First-principles data

r2SCAN gives the (110) surface of LaMgCu4 (F-43m) a specific surface energy of 1.2 J m-2.